Formula; Space group; Method; net magnetic moment μ [μB per atom]
Cu2Ni3Co3; Pmm2, no. 25; WC; 0.8